Computed values

crystal & symmetry & system & functional & remark & isotropic hyperfine parameter a for zirconium-91 [MHz] \\
\hline
baddeleyite (ZrO$_2$) & - & Ni$_\text{Zr}$, charge +2, spin 1, about C1 symmetry, nucleus: Zr with 7 O at 2.03 to 2.38 Å, 2.38 Å from the atom with the most spin & r2SCAN on HSE06 geometries & hardly checked against measurements for such a metal; a lower, rearranged state exists; the isotropic part is numerically unsure by about 3 MHz; the isotropic part lacks core polarization; in a test radical the isotropic part was over 25% off the all-electron value & 8.16 \\
ordered Hf$_{0.5}$Zr$_{0.5}$O$_2$ & Pc & Al$_\text{Hf}$–H$_\text{i}$, polar orthorhombic phase, Hf and Zr in alternate (001) planes, charge +1, spin 1/2, about C1 symmetry, nucleus: Zr with 7 O at 2.04 to 2.29 Å, 2.28 Å from the atom with the most spin & r2SCAN on HSE06 geometries & a lower, rearranged state exists; the isotropic part is numerically unsure by about 3 MHz; the isotropic part lacks core polarization; in a test radical the isotropic part was over 25% off the all-electron value & 8.07 \\